DFT results

Within DFT-r2SCAN, Ti8Ge2C3N3 [P-3m1] is found to have a volume of 11.4 Å³/atom.